First-principles data

We ran r2SCAN50 on NaLi5O6 (R32, no. 155) (remark: doubtful: the cell and its end members may not have kept one structure) and found that its mixing energy relative to LiO and NaO in the P-6m2 structure is 63.49 meV per atom.